DFT results

r²SCAN + transition-state theory predicts that a-In-Sn-O (In:Sn = 5:1) containing an H_i defect (155-atom sample no. 1) (remark: a learned potential made the glass; not checked against measurements) has a H/D isotope effect on diffusivity (DH/DD) at 100 °C of 2.4, a H/D isotope effect on diffusivity (DH/DD) at 200 °C of 2.1, a H/D isotope effect on diffusivity (DH/DD) at 300 °C of 1.8 and a H/D isotope effect on diffusivity (DH/DD) at 400 °C of 1.7. r²SCAN + transition-state theory predicts that H interstitial in amorphous In-Ga-Zn-O (In:Ga:Zn = 1:1:2) (162-atom sample no. 3) (remark: a learned potential made the glass; not checked against measurements) has a H/D isotope effect on diffusivity (DH/DD) at 100 °C of 2.8, a H/D isotope effect on diffusivity (DH/DD) at 200 °C of 2.2 and a H/D isotope effect on diffusivity (DH/DD) at 400 °C of 1.8.